Computed values

trigonal ZrNb₂Se₄Te₂ in #164 was studied in HSE06+D3(BJ), where its density of states within about 0.2 eV of the Fermi level equals 0.366 states/eV per atom.
Within mBEEF, monoclinic AuSi₄As₂ in #12 (lattice parameters set to AuSi₄P₂ values) is found to have a density of states within about 0.2 eV of the Fermi level of 0.241 states/eV per atom.
platinum (Pt) (under uniaxial strain of -2.4% in the [001] direction) was studied in BLYP, where its density of states within about 0.2 eV of the Fermi level equals 2.032 states/eV per atom, its mean Fermi velocity equals 3.736 10⁵ m/s, its energy relative to the unstrained cell equals 2.144 meV/atom and its uniaxial stress, positive in tension equals -1.761 GPa.
hexagonal InAgSr in #189 was studied in HSE12s, where its density of states within about 0.2 eV of the Fermi level equals 0.533 states/eV per atom.
Within MVS, tetragonal NaGeO in #139 is found to have a density of states within about 0.2 eV of the Fermi level of 0.209 states/eV per atom.
rhombohedral CuLaO₃ (under uniaxial strain of -2% in the [0001] direction) was studied in r²SCAN, where its density of states within about 0.2 eV of the Fermi level equals 0.253 states/eV per atom, its energy relative to the unstrained cell equals 3.377 meV/atom and its uniaxial stress, positive in tension equals -4.474 GPa.
Within HSE06, trigonal Sn₃Au₃AgIn₂ in #156 (remark: doubtful) is found to have a density of states within about 0.2 eV of the Fermi level of 0.260 states/eV per atom.
Within PBEsol, tetragonal Al₃Ag₄MgCa₂ in #115 (lattice parameters set to Ca₂MgAg₄Ga₃ values) is found to have a density of states within about 0.2 eV of the Fermi level of 0.475 states/eV per atom.
Within PBEsol, tetragonal Al₄Co₃Pt in #123 is found to have a density of states within about 0.2 eV of the Fermi level of 0.338 states/eV per atom.
Within LDA, cubic Rh₇Nb in #225 is found to have a density of states within about 0.2 eV of the Fermi level of 1.043 states/eV per atom.
monoclinic Ni₂PtFe₂Mn in #10 was studied in r²SCAN, where its density of states within about 0.2 eV of the Fermi level equals 0.520 states/eV per atom, its spin polarisation near the Fermi level equals -37.49 % and its largest spin moment on one atom equals 3.588 μB.
Within revTPSS, orthorhombic MoLiPO in #51 (+2.4% isotropic strain within the (100) plane) is found to have a density of states within about 0.2 eV of the Fermi level of 0.642 states/eV per atom.
Within PBEsol, Ru3Rh in Pmm2 (on the lattice of Ru3Co) is found to have a density of states within about 0.2 eV of the Fermi level of 0.788 states/eV per atom and a mean Fermi velocity of 5.595 10⁵ m/s.
Sc4CAs2 in I4/mmm was studied in PBEsol, where its density of states within about 0.2 eV of the Fermi level equals 0.840 states/eV per atom, its shear modulus (Hill average) equals 53.71 GPa, its Young's modulus (Hill average) equals 136.3 GPa, its elastic constant C11 equals 210.3 GPa, its elastic constant C12 equals 18.40 GPa and its elastic constant C13 equals 51.72 GPa.
hexagonal Pd₆NbTa in #187 ((11-20) in-plane biaxial strain of +2%, no out-of-plane cell relaxation) was studied in WC, where its density of states within about 0.2 eV of the Fermi level equals 0.530 states/eV per atom.
Within HISS, tetragonal Sn₂CoRhBa in #129 (remark: doubtful) is found to have a density of states within about 0.2 eV of the Fermi level of 0.441 states/eV per atom.
Within PBEsol, tetragonal CuNiLaSi₂ in #129 (+1.5% isotropic strain within the (001) plane) is found to have a density of states within about 0.2 eV of the Fermi level of 0.418 states/eV per atom, an energy relative to the unstrained cell of 4.197 meV/atom and a mean in-plane stress, positive in tension of 2.748 GPa.
Within r²SCAN, trigonal Mn₂Ni₃Co in #156 is found to have a density of states within about 0.2 eV of the Fermi level of 1.124 states/eV per atom, a spin polarisation near the Fermi level of -28.79 % and a largest spin moment on one atom of 2.258 μB.
Within r²SCAN, monoclinic Mo₂Lu₂C₃ in #12 (-0.75% isotropic strain within the (001) plane) is found to have a density of states within about 0.2 eV of the Fermi level of 0.294 states/eV per atom, an energy relative to the unstrained cell of 2.046 meV/atom and a mean in-plane stress, positive in tension of -2.808 GPa.
Within WC, cubic AuNi₄Ti in #216 is found to have a density of states within about 0.2 eV of the Fermi level of 0.661 states/eV per atom.
monoclinic Cu₂AgNi in #10 was studied in PBEsol+SOC, where its density of states within about 0.2 eV of the Fermi level equals 0.520 states/eV per atom.
tetragonal CuRh₄Sc₅ in #123 was studied in optPBE-vdW, where its density of states within about 0.2 eV of the Fermi level equals 0.455 states/eV per atom.
tetragonal HgTi in #129 was studied in WC, where its density of states within about 0.2 eV of the Fermi level equals 1.042 states/eV per atom, its mean Fermi velocity equals 2.877 10⁵ m/s, its spin polarisation near the Fermi level equals 19.55 % and its largest spin moment on one atom equals 0.230 μB.
Within r2SCAN+SOC, NiAs-type niobium(II) sulfide (under uniaxial strain of -0.75% in the [11-20] direction) is found to have a density of states within about 0.2 eV of the Fermi level of 0.657 states/eV per atom, a mean Fermi velocity of 5.340 10⁵ m/s, an energy relative to the unstrained cell of 0.469 meV/atom and a uniaxial stress, positive in tension of -1.240 GPa.
Within AM05, FePt2Ni in P2/m is found to have a density of states within about 0.2 eV of the Fermi level of 0.932 states/eV per atom, a mean Fermi velocity of 3.456 10⁵ m/s, a spin polarisation near the Fermi level of -59.75 % and a largest spin moment on one atom of 3.024 μB.
Within r²SCAN, tetragonal AlCu₃Te₄ in #121 (under uniaxial strain of -1% in the [001] direction) is found to have a density of states within about 0.2 eV of the Fermi level of 0.611 states/eV per atom.
Within LDA, tetragonal Al₃MgSr in #119 is found to have a density of states within about 0.2 eV of the Fermi level of 0.267 states/eV per atom.
monoclinic Sn₂NiCu₄Ag in #6 was studied in LDA, where its density of states within about 0.2 eV of the Fermi level equals 0.385 states/eV per atom.
Within r²SCAN, Ti3IrCu2Al3 in P-62m (at 12 GPa) is found to have a density of states within about 0.2 eV of the Fermi level of 0.703 states/eV per atom.
monoclinic Ti₂ZrSe₆ in #12 was studied in rev-vdW-DF2, where its density of states within about 0.2 eV of the Fermi level equals 0.237 states/eV per atom.
Within LDA, monoclinic Ni₃Ir₄Fe₂ in #12 (remark: not the ground state) is found to have a density of states within about 0.2 eV of the Fermi level of 1.272 states/eV per atom, a spin polarisation near the Fermi level of 2.74 % and a largest spin moment on one atom of 1.858 μB.
Within PBEsol, Ni2CuAl in Pmmn (on the lattice of Ni2CuSn) is found to have a density of states within about 0.2 eV of the Fermi level of 0.479 states/eV per atom.